Computed values

We ran r2SCAN+rVV10 on a surface Ir atom (bonded to 9 Ir, and to C of the adsorbate; 0.2 Å above the adsorbate-free surface's top heavy atom) beside reacted COS (split into CO (on Ir) and S (on Ir)) on bare Ir(111) (coverage 0.98 per nm²) (remark: other products may be lower) and found that its d_min(Ir–Ir) is 2.70 Å, its maximum bond distance r_max(Ir–Ir) is 2.86 Å and its Ir–C bond length to the adsorbate is 1.83 Å.